First-principles data

According to r2SCAN, Zn$_{5}$MgO$_{6}$ (space group P3m1, No. 156) (remark: doubtful: it includes the strain energy of another functional's geometry) has a ΔH$_{f}$ of -1.9 eV per atom.